Computed values

gas-phase reaction Ru(acac)2(CO)2 + C6H5OH → Ru(OC6H5)(acac)(CO)2 + Hacac, second reactant: a molecular model of a phenolic hydroxyl; surface modeled: an oxidised carbon mask, or a resist; Hacac: acetylacetone (enol), acac: acetylacetonate by r²SCAN-D4//ωB97X-D3(BJ) (remark: not checked against measurements; the new group bends back onto the metal, which a surface may not allow) -> reaction enthalpy at 298 K 112.6 kJ/mol
homogeneous gas-phase protolytic reaction between Nb(CH3)3Cl2 and HCOOH producing Nb(HCOO)(CH3)3Cl and HCl by PBE0-D3(BJ)//ωB97X-D3(BJ) (remark: the same calculation in ωB97M-V missed its lab check on transition metals' reaction enthalpies) -> reaction enthalpy at 298 K 22.5 kJ/mol
insertion Nb(CH3)3Cl2(g) + SiCl2(g) → Nb(SiCl2CH3)(CH3)2Cl2(g) by r²SCAN-D4//ωB97X-D3(BJ) (remark: the same calculation in ωB97M-V missed its lab check on transition metals' reaction enthalpies) -> reaction enthalpy at 298 K -187.7 kJ/mol
the gas-phase insertion Ru(CH3)Cp(CO)2 + SiF2 → Ru(SiF2CH3)Cp(CO)2 by PW6B95-D3(BJ)//ωB97X-D3(BJ) (remark: the same calculation in ωB97M-V missed its lab check on transition metals' reaction enthalpies) -> reaction enthalpy at 298 K -290.8 kJ/mol